We ran HSEsol on Ba3MgGeAs4 in C2 and found that its computed bandgap is 1.16 eV.
We ran r²SCAN+U on the (0001) surface of CaMnTeO6 in P312 (remark: perhaps lowered by a distortion) and found that its specific surface energy is 1.92 J/m2.
We ran r²SCAN on Ti2Si in Fddd, #70 and found that its heat of formation is -0.70 eV/atom.
When Nd3AsSe3 in R3c, #161 is calculated with HSE06 (remark: 4f levels left out), the computed bandgap is 1.31 eV.
We ran r²SCAN on a ZrCo2Si2(1 0 5) slab in I4/mmm, #139 (nonmagnetic calculation) and found that its work function Φ is 4.14 eV.
When ScPt4Zn11 in P4/mmm, #123 is calculated with GGA-PBEsol, the modulus of rigidity (G) is 54 GPa and the tensile modulus is 144 GPa.
When Gd2Zr2O7 in Pmm2 is calculated with r²SCAN (remark: the magnetic order is undecided), the net spin moment is 0.00 μB/atom.
We ran r²SCAN, against HSE06's band edges on boron on the carbon site in Rb2ScAl9C2Se12 in P-4m2, #115 and found that its EA − EV is 0.61 eV and its depth of the defect's deepest level from the nearer band edge is 0.61 eV.
We ran r²SCAN+rVV10 on CdZn2Sn3N6 in P31m, #157 and found that its modulus of rigidity (G) is 55 GPa and its tensile modulus is 148 GPa.
When bismuth(III) arsenate in I4_1/amd, #141 is calculated with r²SCAN, the net spin moment is 0.00 μB/atom.
We ran r²SCAN+rVV10 on Th2Te3Se in P21/m and found that its volume per atom is 29.7 A^3/atom.
We ran r²SCAN on a HfZr2S(1 1 0) slab in P4_2/n, #86 and found that its specific surface energy is 1.62 J/m2.
When Pt7Cu2 in P-31m, #162 is calculated with r²SCAN, the net spin moment is 0.00 μB/atom.
We ran r²SCAN+rVV10 on a Pt2Ga3(0001) slab in R-3m, #166 and found that its specific surface energy is 0.58 J/m2.
We ran r²SCAN+rVV10 on KCuSe in P6_3/mmc, #194 and found that its incompressibility is 43 GPa.
We ran r²SCAN on RbLa4As2Te3 in P63/mmc and found that its volume per atom is 34.8 A^3/atom.
When YCuSeS in Pnma, #62 is calculated with r²SCAN, the computed bandgap is 1.74 eV.
We ran HSE06, as a correction to r²SCAN+rVV10 on a LiLu2AgO4(0001) slab in P-3m1, #164 (against: InP) and found that its HSE06 ionization potential is 4.80 eV and its electron affinity (EA) from the HSE06 hybrid functional is 0.70 eV.
We ran HSE06 on Zn3Te2Se in I-4m2, #119 and found that its computed direct band gap is 1.98 eV, its computed Eg (with SOC) is 1.70 eV, its mass per unit volume is 5.44 g/cm³ and its E_compound − E_competing phases is 20 meV atom⁻¹.
When La12Sn3TcO24 in R-3, #148 is calculated with r²SCAN, the volume per atom is 17.3 A^3/atom.
When a MgV10Cu7(0 0 1) slab in C2/m, #12 is calculated with r²SCAN, the specific surface energy is 1.41 J/m2.
When GeS (phase not stated) is measured, the band gap is 1.65 eV (indirect, bulk). We ran HSE06 on germanium monosulfide in P2_13, #198 and found that its computed bandgap is 2.52 eV.
We ran HSE06 on Li4ZnTeO6 in C2 and found that its computed direct band gap is 5.07 eV, its mass per unit volume is 4.70 g/cm³ and its E_compound − E_competing phases is -6 meV atom⁻¹.
We ran r²SCAN on AgHgF3 in R3c, #161 and found that its net spin moment is 0.00 μB/atom.
We ran r²SCAN on YRh3O6 in P2_12_12_1, #19 and found that its net spin moment is 0.00 μB/atom.
When Cu2CdGeO4 in I-42m (face: (0 0 1)) is calculated with r²SCAN, with faces that a learned potential relaxed and DFT didn't, the E_form of a 5 nm particle from MLFF-relaxed slabs not re-relaxed in DFT is -0.982 eV/atom.
We ran r²SCAN+rVV10 on zinc orthotellurate in R-3, #148 and found that its computed direct band gap is 2.27 eV.
We ran r²SCAN on Ta4CN3 in P-6m2, #187 and found that its net spin moment is 0.00 μB/atom.
When the (011) surface of Cu2ReCl6 in P21/c (slab: large) is calculated with the study of adsorption in HSE06 (starting from r²SCAN+rVV10's structures), the adsorption energy E_ads of CO calculated with the HSE06 hybrid functional is -0.73 eV.
We ran r²SCAN+rVV10 on Ba3IrO6 in P2_1/c, #14 and found that its max. atomic moment is 1.20 Bohr magnetons, its Js is 0.00 T and its E(lowest non-FM order) − E(FM) is -18 meV per magnetic atom.
When Sr2RuO5 in Pnma, #62 is calculated with r²SCAN, the heat of formation is -2.16 eV/atom.
We ran r²SCAN+U+rVV10 on TlFe(CO3)(SeO3) in R-3 and found that its mass per unit volume is 5.37 g/cm³ and its E_compound − E_competing phases is 28 meV atom⁻¹.